Tl2PtBr4Cl2 (space group No. 12) by r2SCAN+rVV10 -> field gradient Vzz (Cl) 26.1 ×10²¹ V/m², field gradient's asymmetry (Cl) 0.00, quadrupole coupling size (Cl) 51.6 MHz, highest NQR line (Cl) 25.8 MHz
GaNbVO6 (gallium niobium vanadium oxide) (space group No. 102) by r2SCAN+U -> field gradient Vzz (Ga) 1.91 ×10²¹ V/m², field gradient's asymmetry (Ga) 0.57, quadrupole coupling size (Ga) 7.90 MHz, highest NQR line (Ga) 4.16 MHz, field gradient Vzz (Nb) 6.33 ×10²¹ V/m², field gradient's asymmetry (Nb) 0.31